When niobium nickel arsenide (NbNi2As3) in Pnma is calculated with r²SCAN+rVV10, the net moment is 0.00 μB/atom.
We ran r2SCAN on dysprosium scandium germanide (Dy2ScGe2) in P4/mbm (remark: 4f moments left out) and found that its net moment is 0.10 μB/atom.
When manganese indium fluoride (MnInF5) in Pbam is calculated with r²SCAN+U, the net moment is 0.00 μB/atom.
When lanthanum palladium indium sulfide (La3PdInS7) in P63 is calculated with r2SCAN, the net moment is 0.17 μB/atom.
We ran r2SCAN on MgRu intermetallic in P41 (remark: the magnetic order is undecided) and found that its net moment is 0.00 μB/atom.
We ran r2SCAN on V2RuAu intermetallic in I4/mmm and found that its net moment is 0.00 μB/atom.
We ran r²SCAN+U on lanthanum cuprate in P21/c and found that its net moment is 0.00 μB/atom.
We ran r2SCAN on molybdenum monoxide in P-1 and found that its net moment is 0.00 μB/atom.
We ran r2SCAN on TiO in Pm-3m and found that its net moment is 0.20 μB/atom.
When ThNi2Al3 intermetallic in P6/mmm is calculated with r2SCAN, the net moment is 0.00 μB/atom.
When Mn2Ni2GaAs in P21/m is calculated with r2SCAN, the net moment is 0.00 μB/atom.
We ran r2SCAN on thallium ruthenium oxide (TlRuO3) in Fd-3m and found that its net moment is 0.00 μB/atom.